First-principles data

Compound	System	Method	Remark	⁷⁵As isotropic hfcc [MHz]	b(⁷⁵As) (anisotropic hf term, A∥ = a + 2b) [MHz]
zinc-blende gallium arsenide	iridium atom occupying a gallium lattice site (Ir_{Ga}), charge +1, spin 1/2, about C3v symmetry, nucleus: As with 4 Ga at 2.45 to 2.46 Å, 6.22 Å from the atom with the most spin, mean of 3 alike	PBEsol on HSE06 geometries	sensitive to the k-mesh; the isotropic part lacks core polarization; in a test radical the isotropic part was over 25% off the all-electron value	51.0	5.68